Calculated properties

Within DFT (PBEsol), a (100)-oriented film of HfO2 (about 9 Å thick, with titanium in place of the outermost hafnium) is found to have an electron affinity (EA) of 4.35 eV.